Calculated properties

## YHf2N3 (space group P-3m1)
mBEEF results
average DOS within approximately ±0.2 eV of the Fermi level: 0.236 states/eV per atom

## HfCu (space group P4/nmm), using the HfPd cell parameters
WC results
average DOS within approximately ±0.2 eV of the Fermi level: 0.574 states/eV per atom
⟨vF⟩: 4.375 10⁵ m/s

## L12 Ni3Co (space group Pm-3m)
GGA-PBEsol results
average DOS within approximately ±0.2 eV of the Fermi level: 1.522 states/eV per atom
⟨vF⟩: 2.323 10⁵ m/s
spin polarization near EF: -79.71 %
largest on-site spin moment: 1.675 μB
lab value: Ni3Co (Fm-3m): ordered moment 1.9 μB (for Co, neutron diffraction)

## Hf2TiSe4Te2 (space group P3m1)
r2SCAN+D3(BJ) results
average DOS within approximately ±0.2 eV of the Fermi level: 0.219 states/eV per atom